Cu single atom + V_Se(top) in free-standing 1H-MoSe2 monolayer | rev-vdW-DF2 on r2SCAN+rVV10 geometries (remark: not checked against measurements) | barrier to pass through the sheet from where it lands (from above): 3.48 eV | barrier to pass through the sheet from where it lands (from below): 1.96 eV
one V atom on free-standing pristine monolayer 1H-MoS2 | HSE06+rVV10 on r2SCAN+rVV10 geometries (remark: not checked against measurements; assumes that the spin changes freely) | barrier to pass through the sheet from where it lands: 2.48 eV
one Zr atom on substrate-free monolayer 1H-TaS2 with one vacant Ta site | r2SCAN+rVV10 on rev-vdW-DF2 geometries (remark: not checked against measurements; a trap on the path costs more to leave; leaving the opening costs more; noisy, as this method makes the sheet falsely magnetic) | barrier to pass through the sheet from where it lands: 0.00 eV
free-standing h-BN monolayer with one B vacancy and one Na adatom, at 6% biaxial tensile strain | rev-vdW-DF2 on r2SCAN+rVV10 geometries (remark: not checked against measurements; leaving the opening costs more) | barrier to pass through the sheet from where it lands: 1.57 eV
one Cl atom on free-standing pristine monolayer 1H-WS2 | r2SCAN+rVV10 (remark: r2SCAN+rVV10 missed the one such barrier measured; the atom probably desorbs more easily than it passes) | barrier to pass through the sheet from where it lands: 8.59 eV
single-atom Li on a free-standing graphene monolayer with a C divacancy | rev-vdW-DF2 on r2SCAN+rVV10 geometries (remark: not checked against measurements) | barrier to pass through the sheet from where it lands: 1.43 eV
Ag single atom + V_Se(top) in free-standing 1H-MoSe2 monolayer | HSE06+rVV10 on r2SCAN+rVV10 geometries (remark: not checked against measurements) | barrier to pass through the sheet from where it lands (from above): 4.69 eV | barrier to pass through the sheet from where it lands (from below): 3.04 eV
Ni adatom on a free-standing 1H-WSe2 monolayer with two neighbouring V_Se2 column vacancies, top and bottom Se missing in each | rev-vdW-DF2 on r2SCAN+rVV10 geometries (remark: not checked against measurements; a trap on the path costs more to leave; assumes that the spin changes freely; leaving the opening costs more) | barrier to pass through the sheet from where it lands: 1.05 eV
one Pt atom on free-standing monolayer 1H-MoS2 with one Mo vacancy | r2SCAN+rVV10 (remark: not checked against measurements; a trap on the path costs more to leave; leaving the opening costs more) | barrier to pass through the sheet from where it lands: 0.00 eV
one Na atom on free-standing graphene with a Stone-Wales defect | r2SCAN+rVV10 (remark: not checked against measurements) | barrier to pass through the sheet from where it lands: 8.46 eV
one sodium atom on an unsupported, defect-free monolayer of 1H-WS2 | rev-vdW-DF2 on r2SCAN+rVV10 geometries (remark: not checked against measurements) | barrier to pass through the sheet from where it lands: 8.79 eV
Al adatom on suspended single-layer 1H-MoS2 with a single Nb_Mo substitution | HSE06+rVV10 on r2SCAN+rVV10 geometries (remark: not checked against measurements) | barrier to pass through the sheet from where it lands: 4.72 eV
Sn adatom on free-standing 1H-MoS2 monolayer with a θ = 21.8° 5-7 tilt GB featuring Mo-Mo bonds | rev-vdW-DF2 on r2SCAN+rVV10 geometries (remark: not checked against measurements) | barrier to pass through the sheet from where it lands: 2.94 eV
isolated Hf atom on a suspended pristine 1T-HfS2 monolayer | rev-vdW-DF2 on r2SCAN+rVV10 geometries (remark: not checked against measurements) | barrier to pass through the sheet from where it lands: 2.38 eV
free-standing monolayer h-BN with a four-atom hole (one N and its three neighbours) whose 6 rim atoms are O-substituted, plus one adsorbed Co atom | r2SCAN+rVV10 (remark: not checked against measurements; assumes that the spin changes freely) | barrier to pass through the sheet from where it lands: 0.69 eV
isolated Mo atom on suspended pristine bilayer SiO2 (hexagonal) | r2SCAN+rVV10 (remark: not checked against measurements) | barrier to pass through the sheet from where it lands: 1.25 eV